compound; space group; case; functional; result
CaLaAgTe3 (calcium lanthanum silver telluride); P21/m, #11; (010) facet, 10.8 Å slab; SevenNet-l3i5+D3(BJ) (machine-learned potential); surface energy per unit area 0.89 J m⁻²
FePt2Ni; P4/mmm; -; BEEF-vdW; "density of states N(E) averaged over approximately E_F ± 0.4 eV 0.939 states/eV per atom; spin polarization near E_F -57.43 %; largest on-site spin moment 3.154 μ_B"
beta-PdCu; -; Zr at the Pd position, site fraction 1/16; DFT-r2SCAN; "a 2.993 Å; average distance from the impurity site to the 8 nearest atoms 2.672 Å; relative change in volume per atom 1.346 %"
Al3In3PAs5; P1, #1; -; DFT-r2SCAN; conduction-band effective mass 0.10 m_e